{"formula": "rhombohedral F6 Ge1 K2 Mn1", "sg": "No. 148", "case": "+1% biaxial strain parallel to (0001)", "xc": "WC", "theoretical band gap [eV]": 2.20}
{"formula": "orthorhombic Ni1 Si3 Ti1 W1", "sg": "No. 38", "xc": "DFT-LDA", "theoretical band gap [eV]": 0.00}